First-principles data

| crystal | symmetry | system | theory | remark | result | experiment |
|---|---|---|---|---|---|---|
| trigonal CsRb2At3 | P-3m1, no. 164 | (0001) plane strained biaxially by -0.5% | r2SCAN | - | total (electronic + ionic) dielectric constant 5.1 | - |
| rhombohedral CaAl2TiO6 | R3, no. 146 | - | MS-PBEl | - | ΔEf -2.98 eV/atom | - |
| monoclinic Cs4AuCuAs2 | C2/m, no. 12 | pressure: 8 GPa | DD-r2SCANH | - | computed band gap Eg 1.30 eV | - |
| rhombohedral Sr2PtPd3 | R-3m, no. 166 | (10-10) plane strained biaxially by +1.6% | PBEsol | - | softest optical mode frequency at q = 0 (negative if unstable) 80.52 cm⁻¹ | - |
| orthorhombic CsLu2F7 | Cmmm, no. 65 | - | r2SCAN | - | ΔEf -4.15 eV/atom | - |
| HfReSi | P-62m | on the lattice of TaReSi | r2SCAN | - | DOS within ~0.2 eV of EF 0.232 states/eV per atom | - |
| monoclinic LiSeS7 | Cm, no. 8 | - | rVV10 | - | ΔEf -0.27 eV/atom | - |
| Sr2PbO4-type Cd2SnO4 | - | (100) plane strained biaxially by -1.2% | HSE06 | without LO-TO splitting | ω_max(Γ) 627 cm⁻¹ | - |
| YLu3O8 | Cm | - | PBEsol | - | aggregate shear-wave velocity VS 2.914 km/s; Debye temperature (elastic) 422.5 K | - |
| trigonal MgCd3Hg2S6 | P3m1, no. 156 | - | N12 | - | B0 58 GPa | - |
| NiPtSn2 | P-3m1 | - | HSE06 | - | computed band gap Eg 0.00 eV | - |
| t-Se | - | - | PET-MAD-S 1.6+D3(BJ) (machine-learned potential) | without LO-TO splitting | ω_max(Γ) 221 cm⁻¹ | highest zone-centre phonon 237 cm⁻¹ (trigonal, A1 mode, Raman scattering) |